Within r2SCAN+rVV10, the removal of one surface atom as Ru(g) on Ru(0001) slab, initially bare, with S surface coverage of 11.9 atoms per square nanometre (simulation cell with a 0.76 nm² cross-section parallel to the surface) (remark: not checked against measurements; a rebuilt layer, which a real surface needn't reach; an upper bound) is found to have an E_rem, lowest value among the sites found, any ligands sourced from the surface of 7.22 eV.
The removal of one surface atom as Cu(g) on Cu(110) slab, initially bare, with Br surface coverage of 8.4 atoms per square nanometre (simulation cell with a 0.72 nm² cross-section parallel to the surface) was studied in r2SCAN+rVV10 (remark: not checked against measurements; an upper bound), where its E_rem, lowest value among the sites found, any ligands sourced from the surface equals 4.21 eV.